Computed values

1. reaction MoO2(acac)2(g) + 4 NH3(g) → Mo(s) + 4 HCN(g) + 6 CO(g) + 11 H2(g), acac: acetylacetonate: CCSD(T) with measured sublimation enthalpies ΔrH(298 K) 12.91 eV
2. TiN (100), bare, bis(cyclopentadienyl)ruthenium adsorbed on a full inhibitor layer of bis(dimethylamino)dimethylsilane (bound by SiMe2(NMe2)2 → SiC4H12N* + C2H6N*; 1.1 per nm²), less one molecule per cell,, 1.78 nm² supercell: r²SCAN+rVV10 (remark: not checked against measurements) molecular ΔE_ads (negative for binding) -0.84 eV
3. hydroxylated wurtzite ZnO(0001), with 5.6 bridging OH per nm², Cl atom (bonded to Mo, and to Zn of the surface; Cl-Mo 2.69 Å, Cl-surface Zn 2.34 Å) of intact adsorbed MoO2Cl2, coverage 0.92 per nm²: r²SCAN ΔSCF on r²SCAN+rVV10 geometries (remark: its lab check passed, but had no case like this; the slab has an unscreened polarization field; partly dissociated, with a bond stretched by over 18%; the slab's own field lowers the top's lines by roughly 0.2 eV against the substrate's; a bond of the surface opens) Cl 2p3/2 XPS binding energy referred to the vacuum level of the surface before adsorption and calibrated to a single measured peak 201.93 eV
4. single Cr atom on S-deficient freestanding monolayer 1T-PtS2, with a closest pair of S atoms removed from the top and bottom surfaces: r²SCAN+rVV10 (remark: not checked against measurements; may not be converged; the empty opening is metastable; the highest hop lies on one face, not in the crossing; leaving the opening costs more; a lower state that displaces an atom of the sheet isn't counted) out-of-plane migration barrier through the layer, starting at the deepest site 0.56 eV
5. gaseous Mo(NtBu)2Me, name: bis(tert-butylimido)(methyl)molybdenum: binary-encounter-Bethe (BEB) theory on Hartree-Fock orbitals with an ωB97M-V threshold (remark: not checked against measurements; Hartree-Fock's electronic state may differ from DFT's) electron-impact ionisation rate coefficient for Maxwellian electrons at kT = 2 eV 9.3e-16 m³/s, electron-impact ionisation rate coefficient for Maxwellian electrons at kT = 3 eV 6.5e-15 m³/s, electron-impact ionisation rate coefficient for Maxwellian electrons at kT = 5 eV 4.1e-14 m³/s, electron-impact ionisation rate coefficient for Maxwellian electrons at kT = 10 eV 2.1e-13 m³/s
6. an isolated pair of neutral Pt atoms, lowest electronic state found, relative to the separate atoms: scalar-relativistic MP2 (remark: not checked against measurements; lacks spin-orbit coupling, which matters here) interatomic potential energy U(r) at r = 2 Å -2.055 eV, interatomic potential energy U(r) at r = 2.2 Å -3.523 eV
7. Al(CH3CH(CH2)CH3)Cl* on Al/Co-terminated CoAl(110): rev-vdW-DF2 minimum adsorbate–surface Al–Co distance 2.25 angstrom, shortest Al-Al bond length at the adsorbate/surface interface 3.03 angstrom, minimum adsorbate–surface Cl–Co distance 2.45 angstrom, d(Al–C) in the adsorbate 1.98 angstrom, largest C-C bond length inside the adsorbate 1.54 angstrom, d(Al–Cl) in the adsorbate 2.27 angstrom
8. hydroxylated monoclinic HfO2 (-111) facet with 2.3 terminal OH and 2.3 μ-OH groups per nm², O atom (in C9H17HfN2O3; bonded to H and O, and to Hf of the surface; donating an H bond to O) of the adsorbed product of the step O-Hf(C5H5)(NMe2)2* + O3 → O-Hf(C5H5)(NMe2)(NMeCH2-OOOH)* (earlier: HfCp(NMe2)3 binds at O-H and loses NMe2 as HNMe2), adsorption density 0.76 nm⁻²: r²SCAN ΔSCF on r²SCAN+rVV10 geometries (remark: its lab check passed, but had no case like this; the product may have lower forms; less sure, as electrons probably drifted into a level that the hole pulls down) O 1s XPS binding energy referred to the vacuum level of the surface before adsorption and calibrated to a single measured peak 538.12 eV, oxygen 1s core-electron binding energy shift (ΔCEBE) from the same level in the substrate 2.91 eV, relaxation contribution to the O 1s chemical shift with respect to the substrate peak 0.63 eV
9. conversion of H2O and Ge(OH)2(OGeH3)2 to GeH3(OH) and Ge(OH)3(OGeH3) in an aqueous medium, 1 M undissociated species in pure water, implicit solvent only: ωB97M-V/C-PCM//B3LYP-D4 (remark: checked against only a few measurements) G(products) − G(reactants) at 25 °C -4.0 kJ/mol
10. gaseous InMe(NH2)⁺, cation of: amido(methyl)indium: ωB97M-V//ωB97X-D3(BJ) multiplicity of the electronic ground state 1
11. gas-phase reaction CoCp(C2H4)2 + H2 → CoH(C2H4)2 + CpH: transition-state theory on PBE0-D3(BJ) (remark: not checked against measurements; the products need a change of spin; oxidative addition wasn't searched) log10 of the pseudo-first-order rate constant in s⁻¹ at 100 Pa of co-reactant and 200 °C -16.0, log10 of the pseudo-first-order rate constant in s⁻¹ at 100 Pa of co-reactant and 300 °C -12.3, log10 of the pseudo-first-order rate constant in s⁻¹ at 100 Pa of co-reactant and 400 °C -9.7
12. amorphous oxide with a metal composition of In:Ga:Zn = 1:3:6, O vacancy (charge +1; the missing O was bonded to 2 Ga and 1 Zn; nearest metals Ga at 1.1 Å, Ga at 2.1 Å, Zn at 2.4 Å, Zn at 3.1 Å and Zn at 3.6 Å): HSE06 on r²SCAN geometries (remark: not checked against measurements; a learned potential made the glass; this form is never the stable one in HSE06) standard deviation of the full EPR spectrum due to In, Ga and H hyperfine splittings 49.4 mT, standard deviation of the complete electron paramagnetic resonance line shape from hyperfine coupling to all indium, gallium and hydrogen nuclei but the single largest contributor 29.7 mT, effective fraction of the ~150-atom cell over which the spin is delocalised (participation ratio) 0.047
13. H2O adsorbed on the N termination of epsilon-TaN(10-11): detailed balance with unit sticking on RPBE//rev-vdW-DF2 (remark: the same calculation in rev-vdW-DF2 missed its lab check on binding energies) log10 of the desorption rate constant in s⁻¹ at 200 °C 7.8, log10 of the desorption rate constant in s⁻¹ at 300 °C 9.1, log10 of the desorption rate constant in s⁻¹ at 400 °C 10.0
14. O vacancy occupied by a single H atom in amorphous In-Ga-Zn-O (In:Ga:Zn = 3:1:2), charge state +1, H–In bond lengths 1.95, 2.14 and 2.43 Å, nearest H–O distance 2.59 Å: DFT-r2SCAN (remark: a learned potential made the glass; this method's wavenumbers just missed their lab check) maximum harmonic vibrational wavenumber of H 1199 cm-1, Bader atomic charge of H -0.50 e
15. interstitial H near SiO2 on the (0001) and (000-1) faces of 4H-SiC, 1.6 Å into the amorphous SiO2 from interface 1, the Si face, (0001), of 4H-SiC against SiO2, bonded to 1 O at charge +1, bonded to 1 Si at charge -1: HISS (remark: one site in one model; its depth differs with its charge; the same calculation in HSE06 missed its lab check) E(+1/-1) − EV in terms of the 4H-SiC valence band edge 2.93 eV
16. otherwise H-covered Si(110), band of the umbrella of SiH3 bonded to Si (one mode per cell) at the reacting site after the step SiH4(g) → SiH3* + H* (at two bonded surface atoms (bare Si and bare Si)), 1.3 nm² cell: DFT-PBEsol (remark: not checked against measurements; the product may have lower forms; rough, from few k-points) in-plane IR intensity per cell (x + y) 150 km/mol
17. copper (#225), O atom adsorption on the (111) surface, unreconstructed vicinal (557) surface with A-type steps (close-packed, square microfacet), terrace width 12.4 Å, one O per 7.6 Å of step length, O in the hcp hollow site at the terrace center, bound to 3 terrace Cu atoms: DFT-PBEsol (remark: not checked against measurements; on a coarse k-mesh; may be a saddle) energy relative to the most stable mid-terrace site 0.17 eV
18. gaseous VI, name: vanadium monoiodide: r²SCAN-D4//ωB97X-D3(BJ) (remark: not checked against measurements; a ground state's spin is unsure) adiabatic electron affinity (EA_a) 0.99 eV
19. gas-phase dissociative electron attachment e⁻ + GaMe2(NiPr2) → GaMe(NiPr2) + CH3⁻: B2GP-PLYP-D3(BJ)//ωB97X-D3(BJ) (remark: not checked against measurements) thermodynamic energy threshold E_thr at 0 K 3.27 eV
20. hydroxylated α-Al2O3(0001), with 15.3 bridging OH per nm², reaction O-HfCl3* + H2O → O-HfCl2(OH)* + HCl (co-reactant's ligand exchange; following O-H* + HfCl4 → O-HfCl3* + HCl; the grafted Hf is bonded to one O and two OH of the surface), 1.37 nm² cell: r²SCAN+rVV10 (remark: this method missed its lab check on barriers) energy barrier measured from the adsorbed state 0.74 eV, ETS − E(separated reactants) -0.03 eV, reverse activation energy from the adsorbed products 0.14 eV, overall reaction barrier, maximum energy rise from any state to a subsequent state, including product desorption 1.17 eV
21. SiO2 on Si(001), Si atom (bonded to 1 H at 1.49 Å and 3 Si at 2.34 to 2.39 Å; 0.9 Å into the Si from the interface) in a stack: DFT-HSE06 (remark: one small model of the interface) IAO partial charge on Si in the ground state 0.00 e
22. elementary step CH3N(CH3)CH2CH2NCH3* → CH3NCH2CHN(CH3)CH3* + H* at the Ni/Si-terminated (111) surface of NiSi: RPBE//rev-vdW-DF2 Ea from the adsorbed reactant 1.44 eV
23. shorted metal-ferroelectric-metal structure of Pca2_1 HfO2(001) with N-terminated VN(111) as top and bottom electrodes, thickness: 8 cation planes, electrodes: VN (B1) strained to the film, model: abrupt single-domain, P reference: cubic fluorite: LDA on r²SCAN+rVV10 geometries (remark: not checked against measurements; an electrode reconstructed) electric field across the film thickness (negative when opposing the polarisation) 8.2 MV/cm
24. amorphous InGaZnO4 generated with a cooling rate of 270 K/ps, O atom (neighbours Zn at 1.92 Å (which has 4 O), Zn at 1.95 Å (4 O), In at 2.16 Å (5 O), In at 2.60 Å (5 O)), quenched configuration 4, free of defects, after an energy-lowering rearrangement, broadening width 1 eV, measured ZnO peak used as the energy calibration standard: LAK with a full core hole on r²SCAN geometries (remark: not checked against measurements; a learned potential made the glass) O K-edge XAS peak cross-section (1st of 3 peaks) 0.93 Mb, X-ray absorption cross-section σ at the 2nd of 3 O K-edge peaks 0.81 Mb, O K-edge XANES intensity at the top of peak 3 of 3 (as a cross section) 0.43 Mb
25. loss of H⁺ from [Ir(OH)3(H2O)3]⁺ to give [Ir(OH)4(H2O)2] in water: PBE0-D3(BJ)/SMD//B3LYP-D4 with 12 explicit outer waters (remark: the same calculation in ωB97M-V/SMD missed its lab check; the method's mean absolute error on like measurements is 2.2 log units) −log₁₀ Ka (T = 25 °C) 2.8
26. gas-phase reaction SiI3N(C(CH3)(NCH3))(CH3) → SiI2N(C(CH3)(NCH3))(CH3) + I: a collision-limit estimate on CCSD(T)//PBE0-D3(BJ) with Lindemann falloff (remark: not checked against measurements) log10 of an upper bound on the rate constant in s⁻¹ at 300 °C, in 100 Pa of N2 -7.2
27. clean W(110) surface, reaction SiH2I2 → SiH2I* + I* at a full inhibitor layer of butanethiol (bound by BuSH → C4H9* + S* + ½ H2; 2.7 per nm²), 1.48 nm² slab cell, gas phase at 10 Pa: transition-state theory on r²SCAN+rVV10 (remark: not checked against measurements; from a constrained structure, not a true saddle; the inhibitors move aside, over an unknown barrier; the top may be a constrained point on the way into the layer; with estimated vibrations) Ea(from adsorbed state, 400 °C) in the Arrhenius rate law 1.00 eV, log10 of the prefactor of the reaction from the adsorbed state in s⁻¹ at 400 °C 12.2, common logarithm of the forward reaction rate coefficient (per second, from the adsorbed state) at 400 °C 4.6, base-10 logarithm of the reactive sticking coefficient, 400 °C -8.9
28. a single Mo adatom on bare ZrN(100): rev-vdW-DF2 (remark: the same calculation in r2SCAN+rVV10 missed its lab check on barriers; the program warned about an electronic state) Ea for hopping along the fast-diffusion direction 1.274 eV
29. PF3 on the (111) surface of platinum: detailed balance with unit sticking on r²SCAN+rVV10//rev-vdW-DF2 (remark: the same calculation in rev-vdW-DF2 missed its lab check on binding energies) log10 of the desorption rate constant in s⁻¹ at 200 °C -6.6, log10 of the desorption rate constant in s⁻¹ at 300 °C -2.6, log10 of the desorption rate constant in s⁻¹ at 400 °C 0.2
30. vitreous LaAlO3, reaction La-O + HF → La-F + H-O of one molecule with one La-O bond, attack at La in 7-fold O coordination, breaking a typical 2.59 Å bond to O, which has 1 Al and 3 La nearest neighbors and bond angles of 92°, 99° and 102° with that bond: r²SCAN+rVV10 (remark: a learned potential made the glass; other bonds change too; the molecule falls apart with no barrier) ZPE(products) − ZPE(free reactant molecule) − ZPE(empty glass) 0.11 eV
31. wurtzite gallium(III) nitride, B(Ga)-V(Ga), net magnetization 2 μB (q = +1), 3 μB (q = 0): DFT-r2SCAN (remark: the same atoms are lower as another defect; may be a broken-symmetry spin state; the spin is unsure; such barriers missed their lab check, and real ones can be far lower) classical h⁺ capture barrier (CCD curve crossing, q_initial = 0) 0.03 eV, Marcus barrier for hole capture in charge state 0 0.03 eV
32. a-SiO2 (4.1 OH/nm²), inhibitor layer of isopropanol (bound by iPrOH → C3H7O* + H*, opening a bond of the surface), 1.45 nm² supercell: optB88-vdW//r²SCAN+rVV10 (remark: r2SCAN+rVV10 missed its lab check on layers' densities and losses; one more molecule would fit; one patch of a glass that a learned potential made; sensitive to the site; the slab has a lower form; this layer may not form) saturation coverage, until sites run out or further molecules gain over 0.7 eV less than the first 1.4 molecules per nm²